Calculated properties

La2Mn2O3Se2 (101) surface [#139], a half-occupied layer of MnO termination above La by r2SCAN => outward shift δz of outer O atoms with respect to mid-slab -0.23 Å, outward shift δz of outer Mn atoms with respect to mid-slab -0.31 Å
calcium lanthanum antimonide CaLaSb4 [#65], (111)-oriented surface, Sb termination above Sb and CaLa by r2SCAN+rVV10 => outward shift δz of outer Sb atoms with respect to mid-slab -0.21 Å
Ba-In compound BaIn2 [#74], (011)-oriented surface, Ba termination above In by r2SCAN => outward shift δz of outer Ba atoms with respect to mid-slab 0.09 Å
palladium silicide PdSi2 [#64], (100)-oriented surface, a half-occupied layer of Si termination above Pd by r2SCAN => outward shift δz of outer Si atoms with respect to mid-slab -0.35 Å
potassium thallium bromide KTlBr4 [#52], (001)-oriented surface, 2 Br termination above TlBr2 by r2SCAN+rVV10 => outward shift δz of outer Br atoms with respect to mid-slab -0.12 Å
UOSe [P4/nmm], (103) surface, ending in Se over U by r2SCAN => outward shift δz of outer Se atoms with respect to mid-slab 0.05 Å
cubic LuCu5 (100) surface, a half-occupied layer of Cu termination above 2 Cu by r2SCAN => outward shift δz of outer Cu atoms with respect to mid-slab -0.46 Å
AlB2-type VB2 [P6/mmm], (10-11) surface, ending in B over V by r2SCAN => outward shift δz of outer B atoms with respect to mid-slab -0.04 Å
Ba3Te4O11 [P-1], (010) surface, ending in Ba over O by r2SCAN => outward shift δz of outer Ba atoms with respect to mid-slab -0.29 Å
HgCd3Te4 [P-4m2], (114) surface, ending in HgCd3Te4 over HgCd3Te4 by r2SCAN+rVV10 => outward shift δz of outer Te atoms with respect to mid-slab 0.24 Å, outward shift δz of outer Cd atoms with respect to mid-slab -0.60 Å, outward shift δz of outer Hg atoms with respect to mid-slab -0.61 Å
TbBi2O4Br (102) surface [#123], O termination above O and Bi by r2SCAN => outward shift δz of outer O atoms with respect to mid-slab -0.28 Å
V-Mn-Ru compound V3Mn2Ru [#123], (103)-oriented surface, V3Mn2Ru termination above V3Mn2Ru by r2SCAN => outward shift δz of outer Mn atoms with respect to mid-slab -0.03 Å, outward shift δz of outer Ru atoms with respect to mid-slab -0.20 Å